CoNiPt2 in R-3m, (11-20) facet, t_film = 5.3 Å
functional: vdW-DF-cx
electron work function: 4.9 eV

NbV4Pt5 in P4/mmm, (110) surface, 7.6 Å film
functional: HISS
electron work function: 4.7 eV

FeIr3Ru, (001) film, approximately 10 Å thick, indexed in the ordered unit cell, with Co on the outermost Ir sites
functional: DFT-PBEsol
electron work function: 4.9 eV

TiTaNbRh in P4mm, (110) surface, 9.0 Å film
functional: DFT-HSE06
electron work function: 4.2 eV

LaPt2Ge in Pnma, (110) surface, 7.7 Å film
functional: DFT-PBEsol
electron work function: 3.8 eV

BiHfMg, (100) film, thickness ≈ 11 Å, indexed as {110} in the underlying tetragonal cell, Al substituted for the outermost Mg
functional: DFT-PBEsol
electron work function: 4.2 eV

Al3Ga2Zr, (001) film, ≈12-Å-thick layer, indices in the ordered crystal's lattice basis
functional: N12
electron work function: 3.8 eV

AuCu8 in I4/mmm, (101) facet, t_film = 9.9 Å
functional: DFT-PBEsol
electron work function: 4.6 eV